## single adatom of Mo on Cu(111) with one quarter of its top-layer sites taken by Si
RPBE results
remark: not checked against measurements; functionals disagree on its spin; the added element's arrangement is assumed
hopping diffusion barrier in the easiest direction: 0.569 eV

## individual Ru ad-atom on Ru(0001) whose topmost layer has one in four atoms replaced by Ge
RPBE results
remark: not checked against measurements; the added element's arrangement is assumed
hopping diffusion barrier in the easiest direction: 0.504 eV
barrier for exchange with a surface atom: 0.663 eV